Calculated properties

Compound  Space group  Method  Remark  Highest optical phonon frequency at Γ [cm⁻¹]
Cs2NaInI4  P2/m  PET-MAD-S 1.6 (machine-learned potential)  without LO-TO splitting  112
TiCuAl6  #65  PET-OMAD-S (machine-learned potential)  without LO-TO splitting  348